Si (silicon), platinum–sodium complex (Pt(Si)–Na(i)), charge 0, spin 1/2, about C1 symmetry, nucleus: Pt with 4 Si at 2.32 to 2.38 Å and 1 Na at 2.67 Å, part of the defect and with the most spin by r2SCAN on HSE06 geometries (remark: transition-metal guests' couplings missed their lab check; the ground state is unsure; much of the isotropic part may be the PAW potential's error; the orbital term is left out, and may be large; in a test radical the isotropic part was over 25% off the all-electron value) => isotropic hyperfine interaction a_iso with platinum-195 -327 MHz